Computed values

Q: What does HSE06 give for a RuZn4(110) slab [I4/m, no. 87] (slab thickness = 4.4 Å)?
A: The calculated band gap Eg is 0.00 eV.